Calculated properties

crystal & case & method & backward pull on the Sb atom 159.54 fs into the trajectory [eV/Å] & backward pull on the Sb atom 207.54 fs into the trajectory [eV/Å] \\
\hline
bare GaSb(110) & recoil ejection of Sb from the surface, kick along the outward normal to the Sb atom, which has 3 Sb-Ga bonds to the surface and is outermost, 1.58 nm² cell at 0 K, one trajectory after a recoil of 7.927 eV & r2SCAN molecular dynamics & 0.82 & 0.28 \\